First-principles data

1. (100) CaZn2Ge2 surface [P4/nmm], slab thickness = 4.2 Å: PET-OMAD-S (machine-learned potential) E_surf 0.78 J/m2